formula & space group & method & remark & heat of formation [eV atom⁻¹] \\
\hline
CrMn$_2$I$_6$ & No. 12 & PET-OMat-S (machine-learned potential) & doubtful: it includes the strain energy of another functional's geometry & -0.53 \\